We ran optB88-vdW on the (001) face of Ag2Cd [Immm] (9.0 Å film) and found that its electronic density of states near the Fermi level (within about 0.2 eV) is 0.272 states/eV per atom.

When the (110) face of WMoN [Imma] (4.5 Å film) is calculated with PBE, the electronic density of states near the Fermi level (within about 0.2 eV) is 0.930 states/eV per atom.

We ran PBEsol on the (110) face of MnCoB4 [Pmm2] (7.1 Å film) (remark: doubtful) and found that its electronic density of states near the Fermi level (within about 0.2 eV) is 0.428 states/eV per atom.

When the (010) face of PtPdGeSi [Pmc21] (6.2 Å film) is calculated with PBE, the electronic density of states near the Fermi level (within about 0.2 eV) is 0.519 states/eV per atom.

When a two-dimensional (2D) nanosheet of Pt3Se4Te2 [P3m1] (2 layers) is calculated with PBE+D3(BJ), the electronic density of states near the Fermi level (within about 0.2 eV) is 0.302 states/eV per atom.

When TiSnSe4 [P2/m] is calculated with PBE+D3(BJ), the electronic density of states near the Fermi level (within about 0.2 eV) is 0.289 states/eV per atom.

When the (110) surface of B2 CoFe [Pm-3m] (4.0 Å film) is calculated with PBE, the electronic density of states near the Fermi level (within about 0.2 eV) is 0.779 states/eV per atom, the degree of spin polarisation around E_F is -57.46 % and the maximum local spin moment is 2.822 μ_B.

When the (001) face of hafnium phosphide [Fm-3m] (10.5 Å film) is calculated with LDA, the electronic density of states near the Fermi level (within about 0.2 eV) is 0.576 states/eV per atom.

We ran r2SCAN on a (100) film of CrP (about 8 Å thick) and found that its electronic density of states near the Fermi level (within about 0.2 eV) is 0.928 states/eV per atom.

When the (11-20) face of HfMoN2 [P-6m2] (8.8 Å film) is calculated with PBEsol, the electronic density of states near the Fermi level (within about 0.2 eV) is 0.452 states/eV per atom.

We ran LDA on the (11-20) surface of NiGe [R-3m] (7.0 Å film) and found that its electronic density of states near the Fermi level (within about 0.2 eV) is 0.616 states/eV per atom.

We ran LDA on the (111) surface of Al3Co [Pm-3m] (4.3 Å film) and found that its electronic density of states near the Fermi level (within about 0.2 eV) is 0.746 states/eV per atom.

We ran PBEsol on a (110) thin film of tantalum monocarbide (about 9 Å thick, with Nb for the outermost Ta) and found that its electronic density of states near the Fermi level (within about 0.2 eV) is 0.350 states/eV per atom.

We ran LDA (VWN) on the (110) face of TiTaRu2 [P4/mmm] (8.8 Å film) and found that its electronic density of states near the Fermi level (within about 0.2 eV) is 0.733 states/eV per atom.

When the (101) surface of Gd2BiO2 [I4/mmm] (11.2 Å film) is calculated with PBEsol (remark: doubtful), the electronic density of states near the Fermi level (within about 0.2 eV) is 0.153 states/eV per atom and the degree of spin polarisation around E_F is -36.84 %.

When a two-dimensional (2D) nanosheet of copper monoselenide [Pmmn] (4 layers) is calculated with LDA, the electronic density of states near the Fermi level (within about 0.2 eV) is 0.426 states/eV per atom.

We ran BLYP on Fe2CoNi [P4/mmm] and found that its electronic density of states near the Fermi level (within about 0.2 eV) is 1.105 states/eV per atom, its Fermi-surface average of v_F is 2.489 10⁵ m/s, its degree of spin polarisation around E_F is -76.69 % and its maximum local spin moment is 2.670 μ_B.

We ran PBE on Ru3Co [Imm2] and found that its electronic density of states near the Fermi level (within about 0.2 eV) is 1.043 states/eV per atom, its Fermi-surface average of v_F is 3.956 10⁵ m/s, its degree of spin polarisation around E_F is 4.86 % and its maximum local spin moment is 0.610 μ_B.

When a two-dimensional (2D) nanosheet of niobium disulphide [P63/mmc] (2 layers) is calculated with WC, the electronic density of states near the Fermi level (within about 0.2 eV) is 0.824 states/eV per atom.

We ran PBEsol on a (110) thin film of Li2AgPb (about 9 Å thick, with Na for the outermost Pb) and found that its electronic density of states near the Fermi level (within about 0.2 eV) is 0.382 states/eV per atom.

We ran LDA on the (0001) surface of WMo2 [P-3m1] (13.6 Å film) and found that its electronic density of states near the Fermi level (within about 0.2 eV) is 0.817 states/eV per atom.

We ran PBEsol on the (11-20) surface of VSiC2 [P3m1] (7.8 Å film) and found that its electronic density of states near the Fermi level (within about 0.2 eV) is 0.343 states/eV per atom.

We ran LDA (VWN) on Pb3CSe [P3m1] and found that its electronic density of states near the Fermi level (within about 0.2 eV) is 0.393 states/eV per atom.

When a (0001) thin film of Mg3Au (about 13 Å thick, with Ag for the outermost Mg) is calculated with PBEsol, the electronic density of states near the Fermi level (within about 0.2 eV) is 0.411 states/eV per atom.

When a (111) thin film of cobalt (about 10 Å thick, with Cu for the outermost Co) is calculated with LDA, the electronic density of states near the Fermi level (within about 0.2 eV) is 0.863 states/eV per atom, the degree of spin polarisation around E_F is -59.45 % and the maximum local spin moment is 1.659 μ_B.

When the (110) face of molybdenum monocarbide [F-43m] (11.5 Å film) is calculated with PBE, the electronic density of states near the Fermi level (within about 0.2 eV) is 0.538 states/eV per atom.

We ran PBE on Fe2GaAs [P21] and found that its electronic density of states near the Fermi level (within about 0.2 eV) is 1.020 states/eV per atom.

When Zr3NbC4 [R-3m] is calculated with r2SCAN, the electronic density of states near the Fermi level (within about 0.2 eV) is 0.248 states/eV per atom.

We ran LDA on Ag2CuSn [Pmn21] and found that its electronic density of states near the Fermi level (within about 0.2 eV) is 0.260 states/eV per atom.

When the (10-10) surface of PtTe2 [P-3m1] (10.5 Å film) is calculated with LDA, the electronic density of states near the Fermi level (within about 0.2 eV) is 0.350 states/eV per atom.

When the (010) surface of HfTiGe2 [Amm2] (7.6 Å film) is calculated with LDA, the electronic density of states near the Fermi level (within about 0.2 eV) is 0.786 states/eV per atom.

We ran PBEsol on the (110) face of MnP-type nickel monosilicide (4.2 Å film) (remark: doubtful) and found that its electronic density of states near the Fermi level (within about 0.2 eV) is 0.441 states/eV per atom.